Simulation summary

PdAuNiSn2 in P3m1, No. 156 by PET-OMat-S (machine-learned potential) → incompressibility 101 GPa
MgHfZrIn in Pmma, 1 + 1 superlattice by PET-OMAD-S (machine-learned potential) → incompressibility 83 GPa
rock-salt strontium oxide in Fm-3m, No. 225 by rigid-ion Morse (force field) → incompressibility 76 GPa; vs lab value: bulk modulus 88 GPa (ultrasonics)
Ni2Pd2GeSi in P4/mmm, No. 123, periodic 2/2 multilayer by MACE-MPA-0 (machine-learned potential) → incompressibility 141 GPa
Pt3Rh3Mg4In2 in P4/mmm, 1 + 1 superlattice by PET-OMat-S (machine-learned potential) → incompressibility 124 GPa
CoVSe3 in P2_1/m, No. 11 by MACE-MPA-0 (machine-learned potential) → incompressibility 55 GPa
SmCoGe in P4/nmm, No. 129 by MACE-MPA-0 (machine-learned potential) → incompressibility 77 GPa
Ir4In3Pb3 in P2/c, No. 13, periodic 2/2 multilayer by PET-OMAD-S (machine-learned potential) → incompressibility 124 GPa